Task: estimate the rMS-RPBEl result for Au₂AgSn₄ in R3̄m, #166 (at 4.5 GPa).
Answer: density of states N(E) averaged over approximately E_F ± 0.2 eV 0.376 states/eV per atom